With r2SCAN+rVV10, we obtain for a free-standing (001) film of 6 cation layers cut from polar orthorhombic (Pca21) Hf0.5Zr0.5O2 (polar axis c, Hf and Zr in alternate planes, with 3 H2O taken up on each face per 26 Å² cell, faces named by its polarization as cut) (remark: not checked against measurements; the film left that phase as it relaxed, and what it became depends on the search) an average Bader charge on the cations of cation plane 1, counting from the surface with positive polarization charge of 2.71 e, an average Bader charge on the cations of cation plane 2, counting from the surface with positive polarization charge of 2.67 e, an average Bader charge on the cations of cation plane 3, counting from the surface with positive polarization charge of 2.67 e, an average Bader charge on the cations of cation plane 4, counting from the surface with positive polarization charge of 2.68 e, an average Bader charge on the cations of cation plane 5, counting from the surface with positive polarization charge of 2.66 e and an average Bader charge on the cations of cation plane 6, counting from the surface with positive polarization charge of 2.71 e. With r2SCAN+rVV10, we obtain for a t-HfO₂ (110) slab in vacuum (P42/nmc, 7 cation layers) (pristine surface, fixed symmetry, indexed using lattice parameters 3.6, 3.6 and 5.2 Å) (remark: not checked against measurements; keeps its phase only while its symmetry is held) a ⟨q_Bader⟩ of cations in cation layer 1 (surface layer = 1, average of both faces) of 2.59 e, a ⟨q_Bader⟩ of cations in cation layer 2 (surface layer = 1, average of both faces) of 2.67 e, a ⟨q_Bader⟩ of cations in cation layer 3 (surface layer = 1, average of both faces) of 2.67 e and a ⟨q_Bader⟩ of cations in cation layer 4 (surface layer = 1, average of both faces) of 2.66 e. Calculations on an isolated slab with 4 metal-atom layers built from bulk ferroelectric Pca21 ZrO₂ in the (001) orientation (1 O²⁻ relocated to the positive face from the negative face for every 53 Å², 1 by 2 surface cell, polar direction parallel to c) with r2SCAN+rVV10 (remark: not checked against measurements; it may have no barrier to the lower form; only metastable) yield an average Bader charge on the cations of cation plane 1, counting from the surface with positive polarization charge of 2.59 e, an average Bader charge on the cations of cation plane 2, counting from the surface with positive polarization charge of 2.66 e, an average Bader charge on the cations of cation plane 3, counting from the surface with positive polarization charge of 2.67 e and an average Bader charge on the cations of cation plane 4, counting from the surface with positive polarization charge of 2.60 e.